Computed values

CaIrGaSn in Cmc2_1, (110) surface, 11.8 Å film
functional: HSE06 hybrid DFT
remark: doubtful
DOS near EF (about ±0.2 eV): 0.336 states/eV per atom